First-principles data

| Compound | Space group | Functional | Remark | ω_max(Γ) [cm-1] |
|---|---|---|---|---|
| NbTi2MoN4 | P4/mmm | MACE-MPA-0 (machine-learned potential) | without LO-TO splitting | 512 |